An As_N center in AlN (charge +2, 2 unpaired electrons) was studied in hybrid DFT (HSE06) (remark: rough, as its electronic state depends on the k-points), where its nearest-neighbor As–Al distance (2 Al atoms) equals 2.30 Å, its As–Al stretching force constant for the 2 nearest Al neighbors equals 9.2 eV/Å², its interatomic distance r(As–Al) to the 3rd closest Al atom equals 2.40 Å, its As–Al bond-stretching force constant k (3rd closest Al atom) equals 5.5 eV/Å², its 4th shortest As–Al interatomic distance equals 2.45 Å and its bond-stretching force constant k between As and its 4th closest Al atom equals 5.0 eV/Å².